Calculations on AlCl3 on clean Co(0001) (undissociated, 1.19 molecules/nm²) with r²SCAN+rVV10 (remark: at best metastable, as a reacted form is lower in r2SCAN+rVV10) yield a shortest bond length between an Cl atom of the adsorbate and an Co atom of the surface of 2.58 Å, a shortest bond length between an Al atom of the adsorbate and an Co atom of the surface of 2.28 Å and a largest Al-Cl bond length change upon adsorption of 0.129 Å.